DFT results

When ZnS (cubic, F-43m) is measured, the electron affinity is 3.9 eV (298 K). We ran GGA-PBE on a (10-10)-oriented surface of 6H-zinc monosulfide (space group P63mc, #186) (11.1 Å thick layer) and found that its electron affinity χ is 4.2 eV.

When a (111)-oriented surface of γ′-TiNi3 (6.2 Å thick layer) is calculated with r²SCAN (remark: doubtful), the electronic density of states near the Fermi level (within about 0.2 eV) is 0.915 states/eV per atom.

We ran SCAN on the point defect Bi_Si in GeSi2O6 (space group C2, #5) (on 1 of 8 sublattice sites) and found that its total spin magnetic moment of the cell is 1 Bohr magnetons and its maximum atom-resolved spin moment is 0.323 Bohr magnetons.

We ran MACE-MPA-0 (machine-learned potential) on Pt3Ge (space group C2/m) and found that its mean atomic volume is 16 Å^3/atom.

When the neutral point defect Nb_Mo in NbVMo2S8 (space group P-6m2, #187) (supercell of 36 atoms) is calculated with rVV10, the average outward movement of the atoms coordinating the defect site is 0.035 Å and the maximum atomic displacement in the host lattice is 0.039 Å.

We ran r2SCAN+D3(BJ) on a sheet of WMoS2Se2 (space group Pm, #6) (1-layer) and found that its electron effective mass is 0.42 m_e.

When the (110) surface of chalcopyrite NaPN2 (space group I-42d) (10.5 Å film) is calculated with HSE06+D3(BJ)-ATM, the electron affinity χ is 1.7 eV.

We ran LDA on the (110) surface of CdZnSb4 (space group F222) (6.9 Å film) and found that its E_vac − E_VBM is 4.6 eV.